Task: estimate the r2SCAN meta-GGA result for an O atom (bonded to 1 In and 2 Zn; 3.50 Å from the defect) at an O vacancy holding one H (charge +1; as H on metal; the missing O was bonded to 1 Ga and 3 Zn; nearest metals Ga at 1.9 Å, Zn at 2.1 Å, Zn at 2.7 Å, Zn at 3.3 Å and Zn at 3.4 Å) in low-density amorphous structure of InGaZnO4 at 5.53 grams per cubic centimetre (remark: such values missed their lab check; a learned potential made the glass).
Answer: C_Q (e²qQ/h) of ¹⁷O 3.56 MHz and quadrupole asymmetry parameter η 0.46